First-principles data

r2SCAN+rVV10//rev-vdW-DF2 run on SiH3CH3/Mo3Si(110) (Si-terminated) (remark: the same calculation in rev-vdW-DF2 missed its lab check on binding energies) finished: free energy of adsorption with harmonic vibrational contributions at 200 °C and 10 Pa = -0.31 eV, free energy of adsorption with harmonic vibrational contributions at 300 °C and 10 Pa = -0.06 eV, free energy of adsorption with harmonic vibrational contributions at 400 °C and 10 Pa = 0.19 eV
optB88-vdW//rev-vdW-DF2 run on Al(acac)(CH3)2 on the Al/Rh-terminated RhAl(110) surface, acac: acetylacetonate (remark: the same calculation in rev-vdW-DF2 missed its lab check on binding energies) finished: free energy of adsorption with harmonic vibrational contributions at 200 °C and 10 Pa = 0.10 eV, free energy of adsorption with harmonic vibrational contributions at 300 °C and 10 Pa = 0.46 eV, free energy of adsorption with harmonic vibrational contributions at 400 °C and 10 Pa = 0.80 eV
rev-vdW-DF2 run on Al(CH3CH(CH2)CH3)2(N,N'-dimethylacetamidinate) adsorbed on NiAl(110) with mixed Al–Ni termination, Me-amd: N,N'-dimethylacetamidinate (remark: this method missed its lab check on binding energies) finished: free energy of adsorption with harmonic vibrational contributions at 200 °C and 10 Pa = 0.18 eV, free energy of adsorption with harmonic vibrational contributions at 300 °C and 10 Pa = 0.52 eV, free energy of adsorption with harmonic vibrational contributions at 400 °C and 10 Pa = 0.86 eV
rev-vdW-DF2 run on Rh(hfac)(CO)2 adsorbed on Rh(111), hfac: hexafluoroacetylacetonate (remark: this method missed its lab check on binding energies) finished: free energy of adsorption with harmonic vibrational contributions at 200 °C and 10 Pa = -1.90 eV, free energy of adsorption with harmonic vibrational contributions at 300 °C and 10 Pa = -1.58 eV, free energy of adsorption with harmonic vibrational contributions at 400 °C and 10 Pa = -1.26 eV
optB88-vdW//rev-vdW-DF2 run on atomic Br adsorbed on Si-terminated C49-TiSi2(021) (axes a < c < b) (remark: the same calculation in rev-vdW-DF2 missed its lab check on binding energies) finished: free energy of adsorption with harmonic vibrational contributions at 200 °C and 10 Pa = -2.24 eV, free energy of adsorption with harmonic vibrational contributions at 300 °C and 10 Pa = -2.03 eV, free energy of adsorption with harmonic vibrational contributions at 400 °C and 10 Pa = -1.83 eV
RPBE//rev-vdW-DF2 run on NO/Mo5Si3(110) (Si-terminated) (remark: the same calculation in rev-vdW-DF2 missed its lab check on binding energies) finished: free energy of adsorption with harmonic vibrational contributions at 200 °C and 10 Pa = -0.70 eV, free energy of adsorption with harmonic vibrational contributions at 300 °C and 10 Pa = -0.43 eV, free energy of adsorption with harmonic vibrational contributions at 400 °C and 10 Pa = -0.17 eV
RPBE//rev-vdW-DF2 run on adsorbed Al(CH3)2Cl on Al-terminated θ-CuAl2(001) (remark: the same calculation in rev-vdW-DF2 missed its lab check on binding energies) finished: free energy of adsorption with harmonic vibrational contributions at 200 °C and 10 Pa = 0.74 eV, free energy of adsorption with harmonic vibrational contributions at 300 °C and 10 Pa = 1.00 eV, free energy of adsorption with harmonic vibrational contributions at 400 °C and 10 Pa = 1.26 eV
optB88-vdW//rev-vdW-DF2 run on HI adsorbed on Ni(111) (remark: the same calculation in rev-vdW-DF2 missed its lab check on binding energies; some starts fell apart, so it may be short-lived) finished: free energy of adsorption with harmonic vibrational contributions at 200 °C and 10 Pa = 0.47 eV, free energy of adsorption with harmonic vibrational contributions at 300 °C and 10 Pa = 0.68 eV, free energy of adsorption with harmonic vibrational contributions at 400 °C and 10 Pa = 0.90 eV
r2SCAN+rVV10//rev-vdW-DF2 run on CH3C(O)NCH2 adsorbate on Ru(10-15) (remark: the same calculation in rev-vdW-DF2 missed its lab check on binding energies) finished: free energy of adsorption with harmonic vibrational contributions at 200 °C and 10 Pa = -2.17 eV, free energy of adsorption with harmonic vibrational contributions at 300 °C and 10 Pa = -1.89 eV, free energy of adsorption with harmonic vibrational contributions at 400 °C and 10 Pa = -1.60 eV
rev-vdW-DF2 run on C(CH2CH3)CH2CH2CH2CH ring adsorbed on Al/Co-terminated CoAl(110) (remark: this method missed its lab check on binding energies) finished: free energy of adsorption with harmonic vibrational contributions at 200 °C and 10 Pa = 0.24 eV, free energy of adsorption with harmonic vibrational contributions at 300 °C and 10 Pa = 0.53 eV, free energy of adsorption with harmonic vibrational contributions at 400 °C and 10 Pa = 0.81 eV
r2SCAN+rVV10//rev-vdW-DF2 run on AlBr adsorbed on W(110) (remark: the same calculation in rev-vdW-DF2 missed its lab check on binding energies) finished: free energy of adsorption with harmonic vibrational contributions at 200 °C and 10 Pa = -2.21 eV, free energy of adsorption with harmonic vibrational contributions at 300 °C and 10 Pa = -1.97 eV, free energy of adsorption with harmonic vibrational contributions at 400 °C and 10 Pa = -1.73 eV
RPBE//rev-vdW-DF2 run on adsorbed CO on silicon-terminated MoSi2(10-11) (hexagonal polymorph) (remark: the same calculation in rev-vdW-DF2 missed its lab check on binding energies) finished: free energy of adsorption with harmonic vibrational contributions at 200 °C and 10 Pa = 0.21 eV, free energy of adsorption with harmonic vibrational contributions at 300 °C and 10 Pa = 0.44 eV, free energy of adsorption with harmonic vibrational contributions at 400 °C and 10 Pa = 0.67 eV
RPBE//rev-vdW-DF2 run on SiH3I adsorbed on Co/Si-terminated CoSi(100) (remark: the same calculation in rev-vdW-DF2 missed its lab check on binding energies; some starts fell apart, so it may be short-lived) finished: free energy of adsorption with harmonic vibrational contributions at 200 °C and 10 Pa = 0.15 eV, free energy of adsorption with harmonic vibrational contributions at 300 °C and 10 Pa = 0.40 eV, free energy of adsorption with harmonic vibrational contributions at 400 °C and 10 Pa = 0.66 eV
optB88-vdW//rev-vdW-DF2 run on adsorbed AlH3(N(CH3)3) on Al3Ta(110) with Al termination (remark: the same calculation in rev-vdW-DF2 missed its lab check on binding energies) finished: free energy of adsorption with harmonic vibrational contributions at 200 °C and 10 Pa = -0.18 eV, free energy of adsorption with harmonic vibrational contributions at 300 °C and 10 Pa = 0.10 eV, free energy of adsorption with harmonic vibrational contributions at 400 °C and 10 Pa = 0.37 eV
optB88-vdW//rev-vdW-DF2 run on Al(CH3)F2 adsorbed on Al/Ir-terminated IrAl(110) (remark: the same calculation in rev-vdW-DF2 missed its lab check on binding energies) finished: free energy of adsorption with harmonic vibrational contributions at 200 °C and 10 Pa = -0.76 eV, free energy of adsorption with harmonic vibrational contributions at 300 °C and 10 Pa = -0.49 eV, free energy of adsorption with harmonic vibrational contributions at 400 °C and 10 Pa = -0.22 eV
RPBE//rev-vdW-DF2 run on BHBr2 adsorbed on Mo(111) (remark: the same calculation in rev-vdW-DF2 missed its lab check on binding energies) finished: free energy of adsorption with harmonic vibrational contributions at 200 °C and 10 Pa = -0.71 eV, free energy of adsorption with harmonic vibrational contributions at 300 °C and 10 Pa = -0.45 eV, free energy of adsorption with harmonic vibrational contributions at 400 °C and 10 Pa = -0.20 eV